theta-Al₂O₃, Hf at the Al position next to Si at the Al position (HfAl–SiAl), ground-state configuration in each charge state | DFT-HSE06 (remark: not checked against measurements) | relaxation volume of the defect with charge -1, electron chemical potential at the VBM: 13.9 Å³ | ΔV_rel (q = -1, E_F = E_C): 6.6 Å³
HfZrO4 (Pc), C on O's site next to C on O's site, an ordered alloy, in its lowest form at each charge | DFT-r2SCAN (remark: not checked against measurements) | relaxation volume of the defect with charge 0: 7.3 Å³ | strain derivative of the formation energy in charge state 0 under tensile biaxial strain in the (001) plane: -355 meV/% | formation energy change per unit tensile strain under [100] uniaxial stress, defect charge 0: -130 meV/%
α-quartz SiO₂, C at the Si position next to Sn at the Si position (CSi–SnSi), ground-state configuration in each charge state | DFT-HSE06 (remark: not checked against measurements) | relaxation volume of the defect with charge 0: -20.2 Å³ | strain derivative of the formation energy in charge state 0 under tensile biaxial strain in the (001) plane: 69 meV/% | strain derivative of the defect formation energy for uniaxial stress along [100] (tensile strain positive), charge state 0, minimum over defect orientations: -7 meV/% | strain sensitivity of the defect formation energy under [100] uniaxial tensile stress, signed maximum over orientations (q = 0): 83 meV/%
cubic Sc₂O₃, interstitial Ge atom (Geᵢ), in the energetically most favorable arrangement on its migration route | DFT-r2SCAN (remark: an unsure charge correction; not checked against measurements) | relaxation volume of the defect with charge +4, electron chemical potential at the VBM: 12.6 Å³ | ΔV_rel (q = +4, E_F = E_C): 17.9 Å³
rutile SnO₂ (#136), interstitial Br atom (Brᵢ), in the energetically most favorable arrangement on its migration route | DFT-PBEsol (remark: a rival form or path lies close; not checked against measurements) | relaxation volume of the defect with charge +1, electron chemical potential at the VBM: 21.0 Å³ | ΔV_rel (q = +1, E_F = E_C): 29.6 Å³
diamond cubic Si (Fd-3m), Ga on Si's site next to Sn on Si's site, in its lowest form at each charge | DFT-HSE06 | relaxation volume of the defect with charge 0: 14.9 Å³ | strain derivative of the formation energy in charge state 0 under tensile biaxial strain in the (001) plane: -115 meV/% | strain derivative of the defect formation energy for uniaxial stress along [110] (tensile strain positive), charge state 0, minimum over defect orientations: -81 meV/% | strain sensitivity of the defect formation energy under [110] uniaxial tensile stress, signed maximum over orientations (q = 0): -26 meV/%
BN (F-43m), C on N's site next to Mg on B's site, in its lowest form at each charge | DFT-HSE06 (remark: not checked against measurements) | relaxation volume of the defect with charge 0: 10.8 Å³ | strain derivative of the formation energy in charge state 0 under tensile biaxial strain in the (001) plane: -426 meV/% | strain derivative of the defect formation energy for uniaxial stress along [110] (tensile strain positive), charge state 0, minimum over defect orientations: -248 meV/% | strain sensitivity of the defect formation energy under [110] uniaxial tensile stress, signed maximum over orientations (q = 0): -182 meV/%
Al₂Cu (#140), interstitial F atom next to a vacant Cu site (Fᵢ–Vac(Cu)) | DFT-r2SCAN (remark: only metastable, as the same atoms are lower as a pair) | relaxation volume in a 192-site supercell: 5.2 Å³ | minimum interatomic distance between the defect atom and Al: 1.81 Å | offset of the F atom from the centre of the vacant lattice site: 1.48 Å
Ta (Im-3m), He migration by the interstitial mechanism, at the highest saddle for diffusion in three dimensions, He next to 3 Ta | DFT-r2SCAN (remark: rough, from a coarse k-mesh) | defect relaxation volume: 6.3 Å³
zinc blende InP, Cd at the In position next to a vacant P site (CdIn–VP), ground-state configuration in each charge state | DD-r2SCAN | relaxation volume of the defect with charge +2, electron chemical potential at the VBM: 22.7 Å³ | ΔV_rel (q = +2, E_F = E_C): 50.8 Å³ | formation energy shift per percent of tensile biaxial (001) strain, q = +2, at E_F = E_V: -92 meV/% | strain derivative of the defect formation energy for uniaxial stress along [110] (tensile strain positive), charge state +2, E_F at the VBM, minimum over defect orientations: -54 meV/% | max ∂E_form/∂ε for [110] uniaxial stress, tension positive, maximum taken over orientations, charge state q = +2, ε_F = VBM: -36 meV/%
Ni₂Si (#62), B trapped at a vacancy of Si, boron with 9 Ni in its first coordination shell | DFT-r2SCAN (remark: rough, from a coarse k-mesh) | defect relaxation volume: -5.3 Å³
diamond (C), substitutional Mg next to substitutional Sn (MgC–SnC), ground-state configuration in each charge state | DFT-HSE06 | relaxation volume of the defect with charge +1, electron chemical potential at the VBM: 22.0 Å³ | ΔV_rel (q = +1, E_F = E_C): 22.9 Å³ | min. slope of formation energy vs. (001) biaxial tensile strain across orientational variants of the defect, q = +1, E_F = VBM: -1169 meV/% | maximum dE_f/dε over defect orientations for biaxial tensile strain in the (001) plane, q = +1, E_F at the VBM: -1123 meV/% | strain derivative of the defect formation energy for uniaxial stress along [110] (tensile strain positive), charge state +1, E_F at the VBM, minimum over defect orientations: -757 meV/% | max ∂E_form/∂ε for [110] uniaxial stress, tension positive, maximum taken over orientations, charge state q = +1, ε_F = VBM: -401 meV/%